| crystal | system | functional | remark | result |
|---|---|---|---|---|
| dehydrated surface of amorphous SiO$_2$ bearing strained, exposed Si centers and 1.4 free OH groups per square nanometer | reaction PH3 → PH2* + H* (opening one of the surface's Si-O bonds), 1.45 nm² cell | rev-vdW-DF2//r2SCAN+rVV10 | r2SCAN+rVV10 missed its lab check on barriers; one patch of a glass that a learned potential made; the slab has a lower form | activation barrier (from the adsorbed state) 1.01 eV; transition-state energy (relative to the separated reactants) 0.40 eV |
| Si0.5Ge0.5(100)-(2×1), with one H on each dimer atom | reaction Si-H* + Ru(tmm)(CO)3 → Si-Ru(CO)3(tmm·H)* (Ru(tmm)(CO)3 = tricarbonyl(trimethylenemethane)ruthenium), 1.22 nm² cell | r2SCAN+rVV10 | this method missed its lab check on barriers; from a constrained structure, not a true saddle; one random arrangement of the alloy | activation barrier (from the adsorbed state) 1.65 eV; transition-state energy (relative to the separated reactants) 1.22 eV |
| otherwise H-covered Si(110) | reaction BH2* + H* → BH* + H2(g) (elimination from an adsorbed fragment; the group's H leaves with the other site's H, and its B atom bonds to that site) at two bonded surface atoms (Si-BH2 and Si-H), 1.25 nm² cell | r2SCAN+rVV10 | not checked against measurements; an unconfirmed saddle | activation barrier 1.97 eV; reverse barrier (from the adsorbed products) 0.11 eV |
| β-Si3N4(0001) with 6.0 OH and 6.0 NH per nm², carrying the product of Mo(CO)6 → Mo(CO)5* + CO | reaction Mo(CO)5* + H2 → Mo(CO)5(H2) (which leaves the surface), 1.50 nm² cell | rev-vdW-DF2//r2SCAN+rVV10 | not checked against measurements; the saddle may be that of another motion; the slab has a lower form | activation barrier (from the adsorbed state) 0.63 eV; transition-state energy (relative to the separated reactants) 0.55 eV |
| pristine W(110) | reaction Si(OH)(OtBu)3 → Si(OtBu)3* + OH* (Si(OH)(OtBu)3 = tris(tert-butoxy)(hydroxy)silane), 1.13 nm² cell | RPBE//r2SCAN+rVV10 | r2SCAN+rVV10 missed its lab check on barriers; crowded by its periodic images; the adsorbed molecule has a nearly broken bond; the saddle may be that of another motion | activation barrier (from the adsorbed state) 0.05 eV |
| bare TiN(100) | reaction OctSH → C8H17S* + H* (by S-H scission, with the H going to the surface's N; OctSH = 1-octanethiol), 1.78 nm² cell | r2SCAN+rVV10 | this method missed its lab check on barriers | activation barrier (from the adsorbed state) 0.28 eV; transition-state energy (relative to the separated reactants) -1.23 eV |
| otherwise H-passivated Ge(110) surface | reaction GeH3* → GeH* + H2(g) (elimination from an adsorbed fragment; the group's H leaves with one of its own H atoms) at two bonded surface atoms (Ge-GeH3 and Ge-H), 1.36 nm² cell | rev-vdW-DF2//r2SCAN+rVV10 | not checked against measurements; a higher saddle may lie on the way; a lower path may exist; the saddle covers only part of the step; the surface rearranged as it relaxed | activation barrier 1.54 eV; reverse barrier (from the adsorbed products) 0.37 eV |
| clean amorphous InGaZnO$_4$ surface | etch step CH2F2(g) → CH2F (on 1 O) + F (on 2 Zn) (CH2F2 breaking its C-F bond), 1.16 nm² cell | rev-vdW-DF2//r2SCAN+rVV10 | not checked against measurements; one patch of a glass that a learned potential made | activation barrier (from the adsorbed state) 1.33 eV; transition-state energy (relative to the separated reactants) 0.66 eV; reverse barrier 2.14 eV |
| F-covered 4H-SiC(0001) with one adatom bound to each topmost Si | etch step (*C)3SiF + H(g) → (*C)2SiHF + *C• (H• breaking the Si-C back bond, from the Si side), 0.98 nm² cell | HSE06-D3(BJ)//r2SCAN+rVV10 | this method missed its lab check on barriers; a higher saddle may lie on the way; a lower path may exist; on the hexagonally stacked one of this polytype's two terraces; semilocal DFT tends to lower or remove radicals' barriers | activation barrier (from the adsorbed state) 1.14 eV; transition-state energy (relative to the separated reactants) 1.11 eV; reverse barrier 0.13 eV; overall barrier (largest rise from any state to a later one) 1.14 eV |
| pristine Ru(10$\bar{1}$0) | reaction SiMe3(NMe2) → SiMe3* + NMe2* (SiMe3(NMe2) = (dimethylamino)trimethylsilane), 0.92 nm² cell | r2SCAN+rVV10 | this method missed its lab check on barriers; r2SCAN+rVV10's magnetism here may be an artefact | activation barrier (from the adsorbed state) 1.10 eV; transition-state energy (relative to the separated reactants) -0.77 eV |
| GaN (10$\bar{1}$0) surface, NH$_2$:Ga = 1:1 and H:N = 1:1 in the top layer, NH$_2$ on Ga and H on N | reaction N-GaMe2* + H → N-GaMe* + CH4 (ligand's removal by a hydrogen atom; following N-H* + GaMe3 → N-GaMe2* + CH4; the grafted Ga is bonded to one N and one NH2 of the surface), 0.99 nm² cell | r2SCAN+rVV10 | not checked against measurements; a higher saddle may lie on the way; a lower path may exist; the saddle covers only part of the step; the saddle may be that of another motion | activation barrier (from the adsorbed state) 0.70 eV; transition-state energy (relative to the separated reactants) 0.79 eV; reverse barrier (from the adsorbed products) 2.28 eV; overall barrier (largest rise from any state to a later one, desorption included) 0.79 eV |